LDA gives the (11-20) surface of ZrInSeS in R3m (3.6 Å film) (remark: doubtful: it includes the strain energy of another functional's geometry) a γ_surf of 0.70 J/m^2.

SCAN+rVV10 gives Cd on the Mn site in Mn3Fe2Si3 in P63/mcm, #193 (1 in 12) a DOS within ~0.4 eV of EF of 0.509 states/eV per atom, a spin polarization ratio near the Fermi energy of -36.84 %, a net magnetic moment of the simulation cell (spin only) of 43.12 μB and a maximum site-projected spin moment of 3.252 μB.